Calculated properties

TaZr$_2$Te$_6$ (space group C2/m) by r2SCAN+D3(BJ) => mean separation ⟨d⟩ between zirconium and its 6 closest neighbors 2.889 Å
V$_2$Ca$_3$O$_8$ (space group C2/m), Ge-for-vanadium substitution, 1 in every 8 substituted by RS-DDH => calculated gap between the highest occupied and lowest unoccupied levels 3.095 eV, net μ$_{spin}$ per cell 1 Bohr magnetons, largest local magnetic moment (spin contribution) 0.774 Bohr magnetons
VMo$_2$ZrS$_8$ (space group Imm2) by r2SCAN meta-GGA => electronic density of states near the Fermi level (within about 0.4 eV) 0.185 states/eV per atom, spin polarization near the Fermi level 61.17 %, largest local magnetic moment (spin contribution) 1.003 Bohr magnetons
GaPt$_6$Hf (space group P4/mmm), neutral Ga-on-Pt antisite defect (next to 4 Hf and 8 Pt), pure-element reservoirs, 32-atom supercell by r2SCAN meta-GGA => formation enthalpy 0.20 eV